VWSi₂C₄ [P3m1, no. 156], lattice parameters set to NbWSi₂C₄ values by SCAN → near-Fermi-level density of states (DOS, window half-width ≈ 0.2 eV) 0.312 states/eV per atom
strontium platinum aluminum silicide (SrPtAl₂Si) [I4mm, no. 107] by r2SCAN+rVV10 → near-Fermi-level density of states (DOS, window half-width ≈ 0.2 eV) 0.344 states/eV per atom
molybdenum phosphide (MoP) [Cmcm, no. 63] by HSE06 hybrid DFT → near-Fermi-level density of states (DOS, window half-width ≈ 0.2 eV) 0.431 states/eV per atom, average Fermi velocity 6.213 10⁵ m/s
titanium sulfide (TiS) [P-6m2, no. 187], strained +0.75% in shear between [1-100] and [0001] by GFN1-xTB (tight binding) → near-Fermi-level density of states (DOS, window half-width ≈ 0.2 eV) 2.170 states/eV per atom, average Fermi velocity 0.591 10⁵ m/s, strain-induced change in total energy 0.167 meV per atom, shear stress 0.358 GPa
intermetallic LaYPd₂ [Fm-3m, no. 225], lattice parameters set to LaYAg₂ values by HSE06 hybrid DFT → near-Fermi-level density of states (DOS, window half-width ≈ 0.2 eV) 0.607 states/eV per atom, average Fermi velocity 6.124 10⁵ m/s
V4InSnC2 [P-6m2] by OFR2 → near-Fermi-level density of states (DOS, window half-width ≈ 0.2 eV) 0.727 states/eV per atom
Sc2N [I41/amd] by r2SCAN+rVV10 → near-Fermi-level density of states (DOS, window half-width ≈ 0.2 eV) 0.930 states/eV per atom
Mg6Pd2Cu [P-3m1] by optB88-vdW → near-Fermi-level density of states (DOS, window half-width ≈ 0.2 eV) 0.362 states/eV per atom
intermetallic ZnCo₃Al₂ [P4/mmm, no. 123], lattice parameters set to MgCo₃Al₂ values by HISS → near-Fermi-level density of states (DOS, window half-width ≈ 0.2 eV) 0.194 states/eV per atom
Ta2SiC [R-3m] by r2SCAN meta-GGA → near-Fermi-level density of states (DOS, window half-width ≈ 0.2 eV) 0.632 states/eV per atom, average Fermi velocity 5.332 10⁵ m/s, unscreened plasma energy averaged over polarisation directions 6.522 eV, basal-plane Drude plasma energy ħω_p 6.764 eV, c-axis unscreened plasma energy 6.011 eV, directionally averaged resistivity–mean free path product 7.321 10⁻¹⁶ Ω m²
Nd₂PSb [P4/mmm, no. 123], lattice parameters set to La₂PSb values by HSE06 hybrid DFT → near-Fermi-level density of states (DOS, window half-width ≈ 0.2 eV) 0.028 states/eV per atom, spin polarization P close to the Fermi level -11.76 %, largest local magnetic moment (spin contribution) 3.037 μ_B
WRh2Al [P4/mmm] by AM05 → near-Fermi-level density of states (DOS, window half-width ≈ 0.2 eV) 0.305 states/eV per atom, average Fermi velocity 6.071 10⁵ m/s